Computed values

FeMn₃B₂ [Fmm2] by r2SCAN meta-GGA → average DOS within approximately ±0.2 eV of the Fermi level 0.933 states/eV per atom
Zr₂InAl [P4/mmm], biaxial ε∥ = -1%, (100) plane by DFT (PBEsol) → average DOS within approximately ±0.2 eV of the Fermi level 0.689 states/eV per atom, Fermi-surface average of vF 3.972 10⁵ m/s, strain energy Es 2.245 meV per atom, direction-averaged in-plane stress σip (positive for tension) -1.919 GPa
Au₅Ag [Cmmm], +1% [010] uniaxial strain by DFT (PBEsol) → average DOS within approximately ±0.2 eV of the Fermi level 0.273 states/eV per atom, strain energy Es 0.270 meV per atom, tension-positive uniaxial stress 0.692 GPa
MAX-phase V₂CGe, under 9 GPa by MS-B86bl → average DOS within approximately ±0.2 eV of the Fermi level 0.550 states/eV per atom
Hf₂TaNbC₄ [I4/mmm] by r2SCAN meta-GGA → average DOS within approximately ±0.2 eV of the Fermi level 0.276 states/eV per atom
Mg₄LaCd [P4/mmm] by HISS (remark: doubtful) → average DOS within approximately ±0.2 eV of the Fermi level 0.406 states/eV per atom
TiSiTa₂C₄ [P2/m] by vdW-DF2 → average DOS within approximately ±0.2 eV of the Fermi level 0.373 states/eV per atom
LaNiRuSi₂ [I4̄m2], in the LaNiRuGe₂ lattice by TM → average DOS within approximately ±0.2 eV of the Fermi level 0.535 states/eV per atom
HfAuCuAl [F4̄3m], in the HfIrCuAl lattice by r2SCAN+SOC → average DOS within approximately ±0.2 eV of the Fermi level 0.291 states/eV per atom, Fermi-surface average of vF 7.509 10⁵ m/s
L12 Mg3In [Pm-3m] by HSE06 hybrid DFT → average DOS within approximately ±0.2 eV of the Fermi level 0.344 states/eV per atom, Fermi-surface average of vF 11.80 10⁵ m/s
Ag₂CdVTe₄ [I4̄2m], -1% [001] uniaxial strain by DFT (PBEsol) → average DOS within approximately ±0.2 eV of the Fermi level 0.376 states/eV per atom, spin polarisation in the vicinity of the Fermi level 98.85 %, maximum site-projected spin moment 1.203 Bohr magnetons, strain energy Es 0.119 meV per atom, tension-positive uniaxial stress -0.173 GPa
TaNbFe [Imma] by DFT-LDA → average DOS within approximately ±0.2 eV of the Fermi level 1.104 states/eV per atom
Sc₃CuNi₂ [P4/mmm] by r2SCAN meta-GGA → average DOS within approximately ±0.2 eV of the Fermi level 0.658 states/eV per atom, ħω_p (directional average) 5.777 eV, unscreened plasma energy in the basal plane 6.139 eV, Drude ħω_p (c-axis component) 4.976 eV, (ρλ)_avg over directions 8.442 10⁻¹⁶ Ω m², in-plane ρ0 × λ (⊥ c) 7.546 10⁻¹⁶ Ω m²
Mg2LaPd2 [I4/mmm] by rVV10 → average DOS within approximately ±0.2 eV of the Fermi level 0.489 states/eV per atom
PtCuIn₄ [I422] by r2SCAN+rVV10 (remark: doubtful) → average DOS within approximately ±0.2 eV of the Fermi level 0.354 states/eV per atom
SrPdCuGe₂ [I4̄m2], under 8 GPa by DFT (PBEsol) → average DOS within approximately ±0.2 eV of the Fermi level 0.461 states/eV per atom